Computed values

the thallium cadmium niobium oxide Tl4CdNb2O8 in P-4 was studied in an independent-particle absorption spectrum (r²SCAN, shifted to HSE06's gap), where its optical birefringence at 589 nm equals 0.151.